{"compound": "rock-salt MgSe", "space_group": "Fm-3m", "observed": "formation enthalpy -272 kJ/mol (NaCl type (B1), 298 K)", "method": "MS-PBEl", "formation energy [eV per atom]": -1.3}
{"compound": "CaGeHNi", "space_group": "No. 129", "method": "MACE-MPA-0 (machine-learned potential)", "formation energy [eV per atom]": -0.6}
{"compound": "WMoO4", "space_group": "Imm2", "method": "PBEsol", "formation energy [eV per atom]": -1.6}
{"compound": "CoPdSc2", "space_group": "No. 123", "method": "r²SCAN", "formation energy [eV per atom]": -0.7}
{"compound": "SSe3Ti2", "space_group": "No. 164", "method": "r²SCAN", "remark": "doubtful: it includes the strain energy of another functional's geometry", "formation energy [eV per atom]": -1.4}
{"compound": "TaTiW2", "space_group": "No. 225", "method": "optB88-vdW", "formation energy [eV per atom]": 0.0}
{"compound": "NiAs-type titanium monosulfide", "observed": "formation enthalpy -271.96 kJ/mol (NiAs type, 298 K)", "method": "AM05", "formation energy [eV per atom]": -1.5}
{"compound": "AgLaMg", "space_group": "No. 139", "method": "PET-MAD-S 1.6 (machine-learned potential)", "remark": "doubtful: it relaxed to a cell whose proportions differ from the given one's by over 8%", "formation energy [eV per atom]": -0.2}
{"compound": "GeInS", "space_group": "No. 166", "method": "r²SCAN", "remark": "doubtful: it includes the strain energy of another functional's geometry", "formation energy [eV per atom]": -0.5}
{"compound": "Al6Ti", "space_group": "No. 12", "method": "MACE-MPA-0 (machine-learned potential)", "formation energy [eV per atom]": -0.1}
{"compound": "SSb2SeTe", "space_group": "No. 9", "method": "WC", "remark": "doubtful: it includes the strain energy of another functional's geometry", "formation energy [eV per atom]": -0.1}
{"compound": "IrRu3Si3Zr2", "space_group": "No. 38", "method": "HSE06", "remark": "doubtful: it includes the strain energy of another functional's geometry", "formation energy [eV per atom]": -1.0}
{"compound": "Al3AsInP3", "space_group": "No. 156", "method": "LAK", "formation energy [eV per atom]": -0.6}
{"compound": "La4Zn4Ge2InSn", "space_group": "Imm2", "method": "HSE06", "formation energy [eV per atom]": -0.7}
{"compound": "CaCuSi3", "space_group": "I4mm", "method": "r²SCAN", "formation energy [eV per atom]": -0.3}
{"compound": "Si2Ti3", "space_group": "No. 127", "method": "r2SCAN+SOC", "formation energy [eV per atom]": -0.8}